Calculated properties

Task: estimate the r2SCAN result for Ba5Mg4Ag (P4/mmm).
Answer: average Bader volume per Ba atom 35.4 Å³, average Bader volume per Mg atom 45.9 Å³ and average Bader volume per Ag atom 42.2 Å³

Q: What does r2SCAN shifted to the HSE06 gap give for RbPrCr2O8 (P-3m1)?
A: The ordinary refractive index at 589 nm is 1.92 and the index of refraction for c-polarized light (589 nm) is 1.95.

Task: estimate the r2SCAN+rVV10 result for Cs2SrCd2Te4 (C2/m).
Answer: Cs-site V_zz -2.14 ×10²¹ V/m², η_Q(Cs) 0.23, magnitude of the Cs quadrupole coupling constant 0.178 MHz, highest nuclear quadrupole resonance frequency of cesium 0.038 MHz, Sr-site V_zz 5.57 ×10²¹ V/m² and η_Q(Sr) 0.04

Q: What does r2SCAN+rVV10 give for orthorhombic NbW3Te6Se2 (No. 25)?
A: The density of states at the Fermi energy is 0.30 per eV per atom.

Q: What does r2SCAN give for orthorhombic Sc7Co2S2 (No. 44)?
A: The spectral reflectance R(λ) at 450 nm is 46 %, the spectral reflectance R(λ) at 550 nm is 47 %, the spectral reflectance R(λ) at 633 nm is 47 % and the spectral reflectance R(λ) at 650 nm is 47 %.

Task: estimate the r2SCAN result for double perovskite Ba2ScSbO6.
Answer: ΔE(VB1–VB2) 0.00 eV

Task: estimate the r2SCAN result for FeNi6Zn (P4/mmm).
Answer: magnetic polarization J 0.87 T and spin polarization at the Fermi level -32 %

Q: What does r2SCAN give for rhombohedral Mg4Ag (No. 166)?
A: The E_form is 0.0 eV per atom.

Q: What does r2SCAN give for cubic Na4Ga3Si3O12Cl (No. 218)?
A: The E_form is -2.5 eV per atom.

Task: estimate the r2SCAN result for NaSrAmWO6 (Cm).
Answer: average Bader charge of Na 0.87 e, average Bader charge of Sr 1.64 e, average Bader charge of Am 2.12 e, average Bader charge of W 3.11 e and average Bader charge of O -1.29 e

Q: What does r2SCAN give for orthorhombic La3Ga11 (No. 71)?
A: The hyperbolic bandwidth is 0.00 eV and the mean interband ε″ (800–2500 nm) is 58.

Task: estimate the HSE06 result for cubic CaEuFeNbO6 (No. 216).
Answer: calculated bandgap 0.6 eV

Q: What does r2SCAN shifted to the HSE06 gap give for tetragonal K2SrPa2O7 (No. 139)?
A: The ordinary refractive index at 589 nm is 1.84 and the index of refraction for c-polarized light (589 nm) is 1.90.

Q: What does r2SCAN give for wadsleyite (dimagnesium silicate) (No. 74)?
A: The average electron effective mass is 0.41 mₑ.

Task: estimate the r2SCAN+rVV10 result for tetragonal Cs2K5O2Br3 (No. 139).
Answer: magnitude of the O quadrupole coupling constant 0.288 MHz and highest nuclear quadrupole resonance frequency of oxygen 0.086 MHz

Q: What does r2SCAN+rVV10 give for triclinic C12H10CoN4O6V2 (No. 2)?
A: The stiffness matrix element C44 is 14.5 GPa, the stiffness matrix element C55 is 28.6 GPa, the stiffness matrix element C66 is 10.5 GPa, the stiffness matrix element C14 is -8.3 GPa, the stiffness matrix element C15 is 11.4 GPa and the stiffness matrix element C16 is -1.8 GPa.

Q: What does r2SCAN give for the 119Sn Mössbauer spectrum of tetragonal La2Ir4CuSn3 (No. 115)?
A: The average isomer shift relative to CaSnO3 or SnO2 is 1.54 mm/s.

Task: estimate the GW (G₀W₀@r2SCAN) result for Sr(PF6)F (P-1).
Answer: calculated bandgap 12.0 eV

Q: What does r2SCAN+U give for NdVO3 (P-1)?
A: The n-type DOS effective mass is 8.5 mₑ, the effective density of states for electrons at room temperature is 6.3e+20 cm⁻³, the ΔE to next CB (same spin) is 0.00 eV, the effective mass (holes) is 7.4 mₑ, the m_dh* is 12 mₑ and the N_V (300 K) is 1e+21 cm⁻³.

Q: What does r2SCAN+rVV10 give for Ca4BiI5 (C2/m)?
A: The m_h* (∥ b) is 0.24 mₑ, the effective mass of holes at 12° to the c-axis is 4.9 mₑ and the effective mass of holes at 12° to the bc-plane normal is 9.5 mₑ.

Q: What does r2SCAN give for Hf2RuPd (Fm-3m)?
A: The spectral reflectance R(λ) at 450 nm is 38 %, the spectral reflectance R(λ) at 550 nm is 36 %, the spectral reflectance R(λ) at 633 nm is 51 % and the spectral reflectance R(λ) at 650 nm is 55 %.

Q: What does HSE06 give for SnO2 (I4/m)?
A: The calculated bandgap is 3.7 eV.
Measurements on SnO2 (rutile, P42/mnm) find a band gap of 3.7 eV.

Task: estimate the r2SCAN result for rhombohedral Ca2Mg3Ga (No. 166).
Answer: stiffness matrix element C11 68.6 GPa, stiffness matrix element C12 20.4 GPa, stiffness matrix element C13 17.4 GPa, stiffness matrix element C33 76.0 GPa, stiffness matrix element C44 24.5 GPa and stiffness matrix element C14 7.1 GPa

Task: estimate the r2SCAN result for cubic TmNi4In (No. 216).
Answer: density of states at the Fermi energy 0.74 per eV per atom

Q: What does r2SCAN with spin–orbit coupling give for triclinic C14H13NO3S (No. 2)?
A: The hole-band spin splitting is 0.00 meV, the valence-band linear Rashba/Dresselhaus spin-splitting coefficient is 0.00 eV Å, the conduction-band spin splitting is 0.00 meV and the k-linear conduction-band spin-splitting coefficient is 0.00 eV Å.

Q: What does r2SCAN give for tetragonal Ga3Al (No. 139)?
A: The bulk resistivity times mean free path along the axis where the product is largest is 5.97 ×10⁻¹⁶ Ω m².

Q: What does r2SCAN+rVV10 shifted to the HSE06 gap give for tetragonal RbPbIBr2 (No. 127)?
A: The n(0) is 2.13, the ε_∞ is 4.55, the n(589 nm) is 2.38, the double refraction at long wavelengths is 0.261, the birefringence value (Δn) at λ = 589 nm is 0.590 and the direct absorption onset at α = 1 μm⁻¹ is 2.19 eV.

Q: What does r2SCAN+U give for monoclinic KNiOs2O8 (No. 12)?
A: The absolute local spin moment on Ni including SOC is 1.56 μB and the absolute local spin moment on Os including SOC is 0.42 μB.

Task: estimate the r2SCAN+rVV10 result for orthorhombic Y4GaTe3 (No. 65).
Answer: PDOS(E_F) of yttrium 4d orbitals per eV per atom of Y 0.49, PDOS(E_F) of gallium 4s orbitals per eV per atom of Ga 0.002, PDOS(E_F) of gallium 4p orbitals per eV per atom of Ga 0.28, PDOS(E_F) of tellurium 5s orbitals per eV per atom of Te 0.003 and PDOS(E_F) of tellurium 5p orbitals per eV per atom of Te 0.069

Q: What does r2SCAN give for Co3Mn3S8 (R-3m)?
A: The calculated bandgap is 0.0 eV.

Task: estimate the r2SCAN with spin–orbit coupling result for hexagonal NaBaNiH3 (No. 194).
Answer: hole-band spin splitting 0.00 meV, valence-band linear Rashba/Dresselhaus spin-splitting coefficient 0.00 eV Å, conduction-band spin splitting 0.00 meV and k-linear conduction-band spin-splitting coefficient 0.00 eV Å

Q: What does r2SCAN give for monoclinic KCuF6 (No. 12)?
A: The average Bader volume per K atom is 20.4 Å³, the average Bader volume per Cu atom is 5.8 Å³ and the average Bader volume per F atom is 14.5 Å³.